Cr4Cu3O12Y in #204 | r²SCAN+rVV10 | electron band mass 1.42 m0
Hg(SCN)2 (mercury(II) thiocyanate) in #12 | HSE06 hybrid DFT | calculated electronic band gap 3.3 eV
CaYIn in P63/mmc, (11-24) surface | r2SCAN meta-GGA | workfunction 3.3 eV
Rh6Ti5V in #71 | r2SCAN meta-GGA | elastic shear modulus 79 GPa | Young's modulus 210 GPa